Simulation summary

low-density non-crystalline InGaZnO4 (mass density 5.24 g/cm³), O atom (bonded to 2 Ga and 1 Zn; 3.78 Å from the defect) at interstitial H (charge -1; as a hydroxyl; nearest metals Ga at 2.5 Å, In at 2.6 Å, In at 2.9 Å, Ga at 2.9 Å and In at 3.0 Å); DFT-r2SCAN (remark: such values missed their lab check; a learned potential made the glass; metals trap two of the electrons, and in HSE06 such forms are almost never as stable as charge +1; includes a lasting rearrangement of the glass); C_Q(¹⁷O): 5.38 MHz; asymmetry parameter η of the electric field gradient tensor: 0.57